{"formula": "LiY2SbO6", "sg": "R3", "xc": "r2SCAN", "mass density [g cm⁻³]": 5.12, "formation energy with respect to competing phases [meV per atom]": 117, "atomisation energy per atom [eV/atom]": 5.74}
{"formula": "spinel Y2CdS4", "sg": "Fd-3m", "case": "(311) surface", "xc": "r2SCAN", "surface energy γ [J m⁻²]": 0.74}
{"formula": "Na4Hf3Be8", "sg": "R-3m", "xc": "r²SCAN+rVV10", "average volume per atom [Å³/atom]": 19.1}
{"formula": "Ca4Bi2O", "sg": "I4/mmm", "xc": "r2SCAN", "compression modulus [GPa]": 49}